CaCl6LaRb in P-31c / r²SCAN+rVV10 / electron DOS effective mass 44 m0 / effective density of states at the conduction band edge at 300 K 7.3e+21 per cm³ / energy offset of the second conduction band from the first 0.00 eV / mh* 8.8 m0 / hole DOS effective mass 17 m0 / effective density of states at the valence band edge at 300 K 1.8e+21 per cm³
AlIr2Sc in P4/mmm / r2SCAN / mean net atomic charge of Sc from Bader analysis 1.61 e / mean net atomic charge of Ir from Bader analysis -1.86 e / mean net atomic charge of Al from Bader analysis 2.11 e